At the r2SCAN+rVV10 level, GaHgTe$_2$I [Cm, monoclinic] shows a volume per atom of 34.5 A^3/atom.

According to DFT-HSE06, Sn$_2$CdBeAs$_4$ [I$\bar{4}$2m, tetragonal] has a calculated smallest direct gap of 0.67 eV.

At the DFT-r2SCAN level, InGaO [P3m1] shows a formation energy from the elements of -0.86 eV atom⁻¹.

At the DFT-HSE06 level, rock-salt CaTe [Fm-3m] shows a calculated smallest direct gap of 3.53 eV.